HSE06 ΔSCF on r²SCAN+rVV10 geometries run on HfO2(001) (monoclinic, clean surface), surface Hf atom (bonded to 5 O, and to O and C of the adsorbate; 0.8 Å below the adsorbate-free surface's top heavy atom) beside intact adsorbed CO2, surface concentration Γ = 0.95 nm⁻² (remark: its lab check passed, but had no case like this; the surface is metastable, as it has a lower form; less sure for a transition metal in a compound) finished: ΔBE(Hf 4f7/2) vs. the substrate peak = 0.37 eV
RPBE//r²SCAN+rVV10 run on AlN (000-1) surface, 2×2, Al adatoms, otherwise adsorbate-free, reaction N2H4(g) → NH2* + NH2* (dissociative adsorption; NH2 goes to the Al adatom and NH2 to the N rest atom) at an adatom and the nearest rest atom (bare Al and bare N), 1.00 nm² surface cell (remark: not checked against measurements) finished: binding energy before reaction (negative if bound) = -1.54 eV, energy of the product relative to the separated reactants = -2.51 eV